Computed values

Compound, Symmetry, Functional, Result
CoFe2ScIn2AlO10, R3m, r2SCAN+U, theoretical lowest direct bandgap 1.51 eV
monoclinic Mg₃Mn₂N₄, "C2/m, No. 12", HSE06, theoretical lowest direct bandgap 2.67 eV; crystal density 4.08 g/cm3
orthorhombic LaGaWO₆, "Pmmn, No. 59", r2SCAN, theoretical lowest direct bandgap 3.43 eV
triclinic SbI₂Cl, "P1̄, No. 2", HSE06, theoretical lowest direct bandgap 3.04 eV
Ir2WO6, Pbcn, B3LYP, theoretical lowest direct bandgap 1.89 eV; theoretical E_g^SOC 1.69 eV; crystal density 11.08 g/cm3; formation energy with respect to competing phases 97 meV atom⁻¹
orthorhombic K₃Ta₂TcO₈F, "Cmcm, No. 63", HSE06, theoretical lowest direct bandgap 2.69 eV
monoclinic Li₂MnScCrO₅, "Cc, No. 9", HSE06, theoretical lowest direct bandgap 3.61 eV
cubic SrLaAlTiO₆, "F4̄3m, No. 216", B3LYP, theoretical lowest direct bandgap 4.73 eV; theoretical E_g^SOC 4.72 eV; crystal density 5.71 g/cm3; formation energy with respect to competing phases 57 meV atom⁻¹